Computed values

Compound, Space group, Functional, Remark, Result
BaNi₂Sb₂, "C2/m, #12", DFT-r2SCAN, "metallic, and in good metals electrons carry most of the heat", Pugh's ratio B/G 2.11; longitudinal elastic wave velocity (v_l) 3.50 km s⁻¹; shear wave velocity 1.88 km s⁻¹; Debye velocity 2.10 km s⁻¹; T_Debye 219 K; minimum lattice thermal conductivity 0.50 W/m·K
RuIr4Ga5, P4/mmm, DFT-r2SCAN, -, N(E_F) with SOC 0.18 per eV per atom
Pr₆Fe₁₃Bi, "I4/mcm, #140", DFT-r2SCAN, -, "n(Bi 6p) per atom summed over filled states 3.7; bismuth 6p band centre (filled states only, Fermi level at zero) -2.72 eV"
Ni₅Ga₂Sn, "I4/mmm, #139", DFT-r2SCAN, -, spectral extent of optical hyperbolicity 0.00 eV; average interband contribution to Im(ε) in the 800–2500 nm range 48
Zn₄B₆O₁₂Se, "I4̄3m, #217", DFT-r2SCAN, -, abs(C_Q) for B 0.136 MHz; max. NQR freq. (B) 0.068 MHz; O-site V_zz -9.63 ×10²¹ V/m²; asymmetry parameter of the electric field gradient at O 0.85; abs(C_Q) for O 5.96 MHz; max. NQR freq. (O) 1.62 MHz
K₂Co(OH)₆, "R3̄, #148", r2SCAN+U, -, minimum oxygen–hydrogen bond distance d_min 0.97 angstrom; minimum cobalt–oxygen bond distance d_min 1.89 angstrom; minimum potassium–oxygen bond distance d_min 2.74 angstrom
YMgPd2Ga2, P-3m1, DFT-r2SCAN, -, reflection dip wavelength λ_dip 430 nm; reflectance at the local minimum of the reflection spectrum 35 %
Fe₃Am(BO₃)₄, "C2, #5", r2SCAN+U, -, energy above the ground-state hull 15 meV per atom; theoretical density 5.28 g/cm3; E_form (SOC) -2.424 eV atom⁻¹
Ba₃CuNb₂O₉, "C2/m, #12", r2SCAN+U, -, "n(O 2p) per atom summed over filled states 5.1; oxygen 2p band centre (filled states only, valence band top at zero) -2.00 eV"
Ni3Zn, Pmmn, DFT-r2SCAN, -, unscreened Drude plasma energy 5.22 eV; lowest unscreened intraband plasma energy over electric-field directions 4.70 eV; lowest plasmon energy 13.14 eV; plasmonic FOM (−Re ε/Im ε) at 633 nm 0.65; solar absorptance of an opaque sample 31 %; T_vis of a 10 nm film 25 %
K6CdBr8, Fm-3m, r2SCAN+rVV10 shifted to the HSE06 gap, -, "n_∞ 1.64; electronic contribution to the dielectric constant 2.69; refractive index at 589 nm 1.67; V_d 33; E_onset (direct absorption, α = 1/μm) 4.83 eV; calculated absorption onset relative to the band gap 0.16 eV"
BaSr2(AsO4)2, R-3m, DFT-r2SCAN, -, splitting of the top two valence bands 0.00 eV
LiAcHf₂N₄, "Cmcm, #63", DFT-HSE06, -, calculated smallest valence-to-conduction band separation at the same k-point 1.22 eV; calculated energy gap including spin-orbit interaction 0.89 eV; calculated minimum direct band gap with spin-orbit coupling 1.22 eV
Sn₆PTe₃S₂, "C2/m, #12", r2SCAN+rVV10, -, E_f -0.26 eV atom⁻¹
InSiSe₃, "C2/m, #12", r2SCAN+rVV10, -, volume per atom 25.3 Å³/atom
Na2CuBe2O4, C2/m, r2SCAN shifted to the HSE06 gap, -, refractive index at 589 nm at 24° to the c axis 1.62; index of refraction at 19° to the a-axis for a wavelength of 589 nm 1.72; refractive index along the b axis at 589 nm 1.81
SrAlGe3, I4mm, DFT-r2SCAN, -, average interband contribution to Im(ε) in the 800–2500 nm range 25
CaSc4O6, Cmcm, DFT-r2SCAN, -, shear modulus 83.3 GPa; tensile modulus 213 GPa; ν 0.28; theoretical density 4.11 g/cm3; bulk modulus under hydrostatic loading 161 GPa; universal elastic anisotropy index 0.43
Hf₂ZrPd₄P₄, "Pm, #6", DFT-HSE06, -, calculated energy gap including spin-orbit interaction 0.00 eV
Rb₃CeBi₂Te₆, "C2/m, #12", r2SCAN+rVV10, -, absolute value of the spin moment μ_S at the Ce site (SOC included) 1.04 Bohr magnetons
ScHf₂P₂, "P4/mbm, #127", DFT-r2SCAN, -, abs(C_Q) for Hf 1031 MHz; max. NQR freq. (Hf) 221 MHz; P-site V_zz 1.48 ×10²¹ V/m²; asymmetry parameter of the electric field gradient at P 0.39
AlTiNbO6, P42nm, DFT-HSE06, -, calculated band gap 3.48 eV
BaAg2S2, P-3m1, DFT-r2SCAN, -, splitting of the top two valence bands 0.00 eV
CdNpTiO6, P-31c, DFT-r2SCAN, -, energy above the ground-state hull 37 meV per atom; cohesive energy E_c 5.74 eV atom⁻¹; theoretical density 6.99 g/cm3; E_form (SOC) -2.756 eV atom⁻¹